r2SCAN gives Y impurity in RuTi (space group #221) (Δμi ≤ 0 and vacancy E_f ≥ 0 as the only bounds on the rich limits, no limits from other compounds) (remark: this method missed its lab check; may not be converged with the cell's size; this route is in doubt) a Q (V_Ru mechanism, equilibrium, Ru-rich, from the most stable site) of 10.56 eV and an equilibrium Ea for Ru-vacancy-assisted diffusion from the ground-state site, Ti-rich of 5.47 eV. PBEsol on r²SCAN geometries predicts that dissolved Ni in RuSi (space group Pm-3m) (rich limits set by the pure elements or spontaneous vacancies, ignoring other compounds) (remark: the same calculation in r2SCAN missed its lab check; this route is in doubt) has a Q (V_Ru mechanism, equilibrium, Ru-rich, from the most stable site) of 5.56 eV and an equilibrium Ea for Ru-vacancy-assisted diffusion from the ground-state site, Si-rich of 3.97 eV.